Calculated properties

We ran r2SCAN on β-dizirconium oxide phosphate and found that its E_form is -3.09 eV atom⁻¹. We ran r2SCAN on Pb(SH)2 (Pm, #6) and found that its E_form is -0.32 eV atom⁻¹. When Ce4Pd12Sn25 (Im-3, #204) is calculated with r2SCAN, the E_form is -0.49 eV atom⁻¹. When Ti2Te (Cmcm, #63) is calculated with r2SCAN, the E_form is -0.45 eV atom⁻¹. When TlCoTc2O8 (C2/m) is calculated with r²SCAN+U, the E_form is -1.50 eV atom⁻¹. We ran r2SCAN on Mg3Si2 (C2/c, #15) and found that its E_form is -0.04 eV atom⁻¹. When La4SiN2 (Cmcm, #63) is calculated with r2SCAN, the E_form is -1.09 eV atom⁻¹. When SrTi4(AsO4)6 (R-3, #148) is calculated with r2SCAN, the E_form is -2.16 eV atom⁻¹. We ran r2SCAN on Mg2Ir5PtB2 (P4/mbm) and found that its E_form is -0.38 eV atom⁻¹. We ran r2SCAN on K2CaNb2O7 (I4/mmm, #139) and found that its E_form is -2.85 eV atom⁻¹. We ran r²SCAN+rVV10 on Ba2PF (P3m1, #156) and found that its E_form is -2.25 eV atom⁻¹. When LaAg2Zn10 (Fmmm, #69) is calculated with r2SCAN, the E_form is -0.16 eV atom⁻¹.